Simulation summary

Ta2Nb4InSn (space group Pmmm, no. 47); PBEsol; K0: 177 GPa
LiBiGeS4 (space group P4/nnc); r2SCAN+rVV10; density ρ: 4.39 g/cm^3; ΔE vs. competing phases: 54 meV/atom; E_coh: 3.57 eV atom⁻¹
CsAl(CN2)2 (space group I-42d); r2SCAN; enthalpy of formation: -0.61 eV atom⁻¹
BaGa4O7 (space group C2/c, no. 15); r2SCAN; enthalpy of formation: -2.29 eV atom⁻¹
ReAsSe (space group Pmn2_1, no. 31); HSE06 with spin-orbit coupling; theoretical VBM–CBM gap: 0.08 eV
LiAuSb(311) surface (space group F-43m, no. 216); r2SCAN; surface energy: 0.27 J/m^2
Li2BiAuO4 (space group I4/mcm, no. 140); HSE06; V/N: 11.3 A^3/atom
TiMo3N4 (space group Fmm2, no. 42); r2SCAN; density ρ: 8.21 g/cm^3; E_coh: 5.95 eV atom⁻¹; total density of states (TDOS) at EF: 0.35 per eV per atom
Si7Se12S2 (space group I-4, no. 82); r2SCAN; enthalpy of formation: -0.53 eV atom⁻¹
TiFeRhAl (space group P4/nmm, no. 129); r2SCAN; K0: 215 GPa
LaCuO3 (space group Cmme), (021) surface; r2SCAN+U; surface energy: 0.85 J/m^2
Fe4Te5 (space group P2/c, no. 13), double counting: fixed, bands: r2scan, kelvin: 600; r2SCAN+DMFT at 600 K with a fixed double counting; resistivity change with the assumed scattering rate scaled by 0.1: 1 %; thermoelectric power factor S²σ of the paramagnetic phase at 600 K from DMFT: 1.0 μW/(cm K²); electronic thermal conductivity κe in the paramagnetic state at 600 K from DMFT: 3.4 W m-1 K-1
Ti2Mo2In (space group I4/mmm, no. 139); r2SCAN; magnetization M: 0.00 μB/atom
Bi17As2 (space group C2/m, no. 12); r2SCAN+rVV10; magnetization M: 0.00 μB/atom
Ge3Te4 (space group R-3m, no. 166); rev-vdW-DF2; V/N: 27.5 A^3/atom
V2H (space group P42/mnm); r2SCANh; theoretical VBM–CBM gap: 0.00 eV [observed: VH0.5 (alloy): band gap 0 eV (a metal, no gap)]